First-principles data

Compound, System, Functional, Remark, Electron affinity [eV]
BiInSnTe4, two-dimensional structure, HSE06, doubtful, 4.8
Tl2O, sheet, PBEsol, -, 4.1
ordered SnSe0.5Te0.5, two-dimensional structure, rMS-RPBEl, -, 3.5
InGa2TeSe2, "sheet, +1% uniaxial strain in its plane, at right angles to a shortest lattice vector", PBEsol, doubtful, 4.0
gold monofluoride (AuF), "two-dimensional structure, keeping the TlF lattice", r2SCAN, -, 6.2
BiSbTe3, "two-dimensional structure, uniaxially strained by +2% along a shortest lattice vector", PBEsol, -, 4.5
cadmium diiodide (CdI2), two-dimensional structure, BLYP, -, 4.0
PbFI, "two-dimensional structure, +1% in-plane uniaxial strain perpendicular to the shortest lattice vector", rMS-RPBEl, -, 3.9
NbSe2Cl2, "two-dimensional structure, -1% in-plane uniaxial strain perpendicular to the shortest lattice vector", PBEsol, -, 4.2
indium(II) selenide (InSe), "two-dimensional structure, ε_xx = +1.6%, other strain components zero, x ∥ shortest lattice vector", PBEsol+D3(BJ), -, 4.3